- Mg2Pd3Sb (space group P-3m1), -2.4% biaxial strain in the (0001) plane: r2SCAN N(E) within ~0.2 eV of E_F 0.324 states/eV per atom, strain energy per atom 13.75 meV/atom, half-trace of the in-plane stress tensor (compression negative) -5.593 GPa
- Y2AlN3 (space group Immm), +2.4% biaxial strain in the (010) plane: HSE06 calculated direct band gap 2.277 eV
- LiO₈ (space group C2, No. 5), (001) plane strained biaxially by -1.6%: PET-OMAD-S (machine-learned potential) volume 10.4 Å^3/atom
- Li5H4F (space group C2/m): HSE06 m_e* 0.81 m_e